LiCe(CN2)2 (P21/m)
functional: DFT (r2SCAN)
Ce 5d orbital occupancy per atom: 1.3
mean energy of the filled cerium 5d states measured from the valence band edge: -5.63 eV
Ce 4f orbital occupancy per atom: 1.2
mean energy of the filled cerium 4f states measured from the valence band edge: -0.29 eV
C 2p orbital occupancy per atom: 1.9
mean energy of the filled carbon 2p states measured from the valence band edge: -6.59 eV

PtTeCl (P4₂/mmc)
functional: r2SCAN+rVV10
g(EF): 0.25 per eV per atom

Na₆PoO₆ (R-3)
functional: DFT (r2SCAN)
hull distance: 0.0 meV atom⁻¹
cohesive energy Ec: 3.48 eV per atom
crystal density: 4.16 g cm⁻³
SOC-corrected formation energy: -1.450 eV per atom

RbCaMn2Br8 (P-3)
functional: r2SCAN+U+rVV10
mean Rb Bader volume: 31.9 Å^3
mean Ca Bader volume: 13.6 Å^3
mean Mn Bader volume: 14.4 Å^3
mean Br Bader volume: 39.3 Å^3

TiMnRuSb (F-43m)
functional: hybrid DFT (HSE06)
calculated smallest direct gap: 1.98 eV
calculated E_gap with SO coupling: 1.15 eV
calculated min. direct gap (incl. SOC): 1.94 eV

KThPt₂Sb₂ (P-3m1)
functional: r2SCAN+rVV10
g(EF): 0.29 per eV per atom

LuP₅O₁₄ (C2/c)
functional: DFT (r2SCAN)
O 2p orbital occupancy per atom: 4.9
mean energy of the filled oxygen 2p states measured from the valence band edge: -3.10 eV

Cs₂AgCl₅ (I4mm)
functional: r2SCAN+rVV10
electron density-of-states effective mass: 9.0 mₑ
Nc at 300 K: 6.8e+20 cm⁻³
energy separation between the two lowest conduction bands: 4.14 eV
hole effective mass mh*: 2.3 mₑ
density of states effective mass of holes: 2.8 mₑ
Nv at 300 K: 1.2e+20 cm⁻³

C₁₁H₁₃N₅O₄ (P2₁)
functional: r2SCAN+rVV10 shifted to the HSE06 gap
RI (long-wavelength limit): 1.71
ion-clamped dielectric constant: 2.94
refractive index at a wavelength of 589 nm: 1.75
zero-frequency electronic birefringence Δn(0): 0.192
birefringence at 589 nm: 0.222
Vd: 28

CaSc₂Cu₉ (R-3m)
functional: DFT (r2SCAN)
principal EFG component Vzz at the Ca site: 2.18 ×10²¹ V/m²
(Vxx − Vyy)/Vzz at the Ca site: 0.00
Ca quadrupolar coupling magnitude: 2.15 MHz
max. NQR freq. (Ca): 0.460 MHz
principal EFG component Vzz at the Sc site: 0.23 ×10²¹ V/m²
(Vxx − Vyy)/Vzz at the Sc site: 0.00

ScRuRhIn (Pmmm)
functional: DFT (r2SCAN)
mean Sc Bader volume: 9.8 Å^3
mean Ru Bader volume: 19.9 Å^3
mean Rh Bader volume: 19.7 Å^3
mean In Bader volume: 15.8 Å^3

LaMnSb2 (P4/nmm)
functional: r2SCAN+rVV10
ΔHf: -0.86 eV per atom